Calculated properties

| Crystal | Symmetry | Case | Functional | Remark | Result |
|---|---|---|---|---|---|
| Cu$_4$As$_7$TeO$_{24}$ | C2 | - | DFT (r2SCAN) | the magnetic order is undecided | highest magnetic moment on any atom 0.64 μB; magnetic polarization J 0.09 T; spin polarization ratio at the Fermi energy (absolute value) 100 %; lowest energy among non-FM spin configurations, referenced to FM 2 meV per magnetic atom |
| intermetallic Ta$_4$Fe$_2$Al(11-21) slab | P6/mmm | - | DFT (r2SCAN) | - | surface energy σ 2.73 J/m² |
| Ra$_4$SnAs$_4$ (radium tin arsenide) | P4$_2$/nmc | - | r²SCAN+rVV10 | - | net magnetic moment μ 0.00 μB per atom |
| NdYb2Ag2 | P4/mbm | - | DFT (r2SCAN) | - | average volume per atom 27.3 Å³/atom |
| LiThSnP$_3$ (lithium thorium tin phosphide) | P-3m1 | - | an optimally tuned hybrid (PBE-based) | - | tuned short-range Fock exchange fraction α 20.1 %; quadratic spread of the Wannier function used to tune the functional 3.70 Å² |
| NaBaB$_6$Se(100) slab | C222$_1$ | - | DFT (r2SCAN) | - | surface energy σ 0.23 J/m² |
| Sr2PaN3 | Fddd | (103) surface | r²SCAN+rVV10 | - | surface energy σ 0.91 J/m² |
| CsHf$_2$Zr$_2$N$_5$ (cesium hafnium zirconium nitride) | R-3m | - | r²SCAN+rVV10 | - | bulk modulus K 173 GPa |
| Ge$_2$As$_2$O$_7$ | P-1 | - | hybrid DFT (HSE06) | - | computed bandgap 5.18 eV |
| ZrTi7O16 | C2/m | (010) surface, on: cation | DFT (r2SCAN) | - | E$_{ads}$(H$_2$O) on a metal or metalloid ion -0.79 eV; E$_{ads}$(NH$_3$) on a metal or metalloid ion -1.07 eV; E$_{ads}$(H$_2$O) − E$_{ads}$(NH$_3$) on a metal or metalloid ion 0.27 eV |
| KCu$_3$Se$_2$ (potassium copper selenide) | P-3m1 | - | DFT (r2SCAN) | - | calculated density 4.23 g cm⁻³; formation energy ΔE$_{cp}$ relative to the most competing phases 36 meV/atom; crystal binding energy relative to isolated atoms 3.44 eV atom⁻¹ |
| ScWB$_3$ (scandium tungsten boride) | Cmcm | (111) facet | DFT (r2SCAN) | - | WF 4.05 eV |
| Ge$_{16}$PF$_{31}$ | P1 | - | r²SCAN+D4 | - | ΔE$_f$ -2.07 eV atom⁻¹ |
| NaBa12Ag6 | Im-3 | - | DFT (r2SCAN) | the magnetic order is undecided | highest magnetic moment on any atom 0.01 μB; magnetic polarization J 0.01 T; spin polarization ratio at the Fermi energy (absolute value) 1 % |
| Th$_4$Ge$_3$Bi | Pm-3m | - | r²SCAN+rVV10 | - | modulus of elasticity in shear 50 GPa; modulus of elasticity 126 GPa |
| Mg$_{34}$SiTe$_{36}$ | P-4m2 | - | r²SCAN+rVV10 | - | ΔE$_f$ -0.96 eV atom⁻¹ |
| MoTeO$_6$ | P2$_1$ | - | r²SCAN+rVV10 | - | calculated density 5.46 g cm⁻³; formation energy ΔE$_{cp}$ relative to the most competing phases 46 meV/atom; crystal binding energy relative to isolated atoms 4.69 eV atom⁻¹ |
| intermetallic YZrCo$_2$ | Amm2 | - | DFT-PBEsol | - | ΔE$_f$ -0.20 eV atom⁻¹ |
| B$_3$ON$_2$F | P2$_1$/c | - | DFT (r2SCAN) | - | ε$_∞$ (r2SCAN) 2.89 |
| YIF2 | P-3m1 | - | hybrid DFT (HSE06) | - | computed smallest direct band-gap energy E$_g$,dir 3.71 eV |
| Cs$_2$NH$_2$(112) slab | C2 | - | r²SCAN+rVV10 | perhaps lowered by a distortion | surface energy σ 0.13 J/m² |
| BaPoO$_3$ | Pnma | - | DFT (r2SCAN) | - | ΔE$_f$ -1.96 eV atom⁻¹ |
| CoAlSi$_2$Te$_6$ | R3 | - | r²SCAN+rVV10 | - | calculated density 5.54 g cm⁻³; formation energy ΔE$_{cp}$ relative to the most competing phases 50 meV/atom; crystal binding energy relative to isolated atoms 3.55 eV atom⁻¹ |
| KHf2BTe2 | P-3m1 | - | DFT (r2SCAN) | - | calculated density 7.76 g cm⁻³; formation energy ΔE$_{cp}$ relative to the most competing phases 145 meV/atom; crystal binding energy relative to isolated atoms 4.93 eV atom⁻¹; electronic density of states at the Fermi level N(E$_F$) 0.20 per eV per atom |
| Ba2InAs2F | P42/mcm | - | r²SCAN+rVV10 | - | bulk modulus K 43 GPa |
| Sc$_2$Hf$_3$MoN$_6$ (scandium hafnium molybdenum nitride) | C2/m | - | DFT (r2SCAN) | - | net magnetic moment μ 0.00 μB per atom |
| spinel ZnGa2O4 | Fd-3m | - | DFT (r2SCAN) | - | ΔE$_f$ -2.01 eV atom⁻¹ |
| PtBr$_2$F$_2$ | C2/c | - | rev-vdW-DF2 | - | ΔE$_f$ -0.82 eV atom⁻¹ |
| TlIn(BO3)2 | R-3 | - | r²SCAN+rVV10 | - | modulus of elasticity in shear 61 GPa; modulus of elasticity 163 GPa |
| W$_3$Ru$_3$C (tungsten ruthenium carbide) | Fd-3m | - | DFT (r2SCAN) | - | calculated density 15.29 g cm⁻³; formation energy ΔE$_{cp}$ relative to the most competing phases 217 meV/atom; crystal binding energy relative to isolated atoms 7.06 eV atom⁻¹; electronic density of states at the Fermi level N(E$_F$) 0.60 per eV per atom |
| Sc2B2Bi | P-6m2 | - | DFT (r2SCAN) | - | ΔE$_f$ -0.69 eV atom⁻¹ |
| Zn$_8$In$_3$Ga$_5$O$_{20}$ (zinc indium gallium oxide) | P6$_3$/mmc | - | DD-RSH-CAM with spin-orbit coupling | - | computed bandgap 4.46 eV |